Calculated properties

Calculations on outward transport of sulfur atoms at the NiSi₂ (111) facet terminated by silicon (2.0 S/nm², most stable site at 2.58–5.16 Å depth → most stable site at depth ≤ 2.58 Å) with r2SCAN+rVV10 on rescaled rev-vdW-DF2 geometries (remark: not checked against measurements; a whole plane shifted sideways, so it may depend on the slab's size; not the effective barrier, as the route passes a lower minimum that would trap the atom) yield a saddle-point energy relative to the initial site, ZPE not included of 0.56 eV.

Calculations on N diffusion into the Al-terminated Al₃Ti(110) surface (adsorbed nitrogen at 10.0 atoms per nm² (7 per cell), only the most loosely bound atom leaving the adlayer, from its most favorable surface site to its most favorable site at most 2.15 Å below the surface) with BEEF-vdW on rescaled rev-vdW-DF2 geometries (remark: not checked against measurements; the layer reconstructs the surface, and other reconstructions may be lower; metastable, as a structure with a displaced host atom lies over 1 eV lower; the highest saddle may be that of a move along the surface; the saddle leads to a state with a displaced host atom; not the effective barrier, as the route passes a lower minimum that would trap the atom) yield a saddle-point energy relative to the initial site, ZPE not included of 0.20 eV.

Calculations on out-diffusion of O toward the Ru/Si-terminated RuSi(110) surface (CsCl type) (adsorbate density 9.6 O nm⁻² (7/cell), subsurface-to-surface path of the weakest-bound atom between its lowest-energy sites, initial depth up to 2.15 Å, remaining adsorbates on the surface) with BEEF-vdW on rescaled rev-vdW-DF2 geometries (remark: not checked against measurements; the layer reconstructs the surface, and other reconstructions may be lower; a whole plane shifted sideways, so it may depend on the slab's size; metastable, as a structure with another adatom moved lies lower; the saddle leads to a state with another adatom moved; not the effective barrier, as the route passes a lower minimum that would trap the atom) yield a saddle-point energy relative to the initial site, ZPE not included of 0.11 eV.

With rev-vdW-DF2, we obtain for out-diffusion of sulfur at the stepped (211) surface of rhodium (1.4 S/nm², most stable site at 2.15–4.3 Å depth → most stable site at depth ≤ 2.15 Å) (remark: not checked against measurements; metastable, as a structure with a displaced host atom lies lower; the saddle leads to a state with a displaced host atom; not the effective barrier, as the route passes a lower minimum that would trap the atom) a saddle-point energy relative to the initial site, ZPE not included of 0.32 eV.

With RPBE on rescaled rev-vdW-DF2 geometries, we obtain for N diffusion into the Si-terminated ZrSi₂(021) surface (axes c < a < b, 1.6 N atoms/nm², from its most stable site up to 2.58 Å deep to that 2.58 to 5.16 Å deep) (remark: not checked against measurements; a host atom moved far off its site; not the effective barrier, as the route passes a lower minimum that would trap the atom) a saddle-point energy relative to the initial site, ZPE not included of 1.53 eV.

Calculations on O diffusion into the Si-terminated NbSi₂(101̄2) surface (10 O adatoms per cell (9.8 per nm²), the least tightly bound one going from its lowest-energy absorbed state up to 2.15 Å deep to the lowest-energy one 2.15–4.3 Å deep, the rest staying on the surface) with RPBE on rescaled rev-vdW-DF2 geometries (remark: not checked against measurements; the layer reconstructs the surface, and other reconstructions may be lower; metastable, as a structure with another adatom moved lies lower; not the effective barrier, as the route passes a lower minimum that would trap the atom) yield a saddle-point energy relative to the initial site, ZPE not included of 3.14 eV.

With r2SCAN+rVV10 on rescaled rev-vdW-DF2 geometries, we obtain for outward transport of nitrogen atoms at the ScSi (010) facet terminated by scandium (axes c < a < b, the most weakly bound atom of an adsorbed layer of 5.2 N atoms/nm² (3 per cell), with the others left on the surface, from its most stable site up to 2.15 Å deep to that on the surface) (remark: not checked against measurements; a lower route may have been missed; not the effective barrier, as the route passes a lower minimum that would trap the atom) a saddle-point energy relative to the initial site, ZPE not included of 0.11 eV.

Calculations on outward diffusion of P at the TiN(100) surface (1.4 P atoms/nm², from the most stable site 2.15–4.3 Å below the surface to the most stable surface site) with RPBE on rescaled rev-vdW-DF2 geometries (remark: not checked against measurements; metastable, as a structure with a displaced host atom lies over 1 eV lower; the saddle leads to a state with a displaced host atom; not the effective barrier, as the route passes a lower minimum that would trap the atom) yield a saddle-point energy relative to the initial site, ZPE not included of 0.48 eV.

Calculations on F out-diffusion at the N-terminated ε-TaN(101̄1) surface (adsorbate density 4.8 F nm⁻² (4/cell), subsurface-to-surface path of the weakest-bound atom between its lowest-energy sites, initial depth up to 2.15 Å, remaining adsorbates on the surface) with r2SCAN+rVV10 on rescaled rev-vdW-DF2 geometries (remark: not checked against measurements; metastable, as a structure with a displaced host atom lies lower; the saddle leads to a state with a displaced host atom; not the effective barrier, as the route passes a lower minimum that would trap the atom) yield a saddle-point energy relative to the initial site, ZPE not included of 0.96 eV.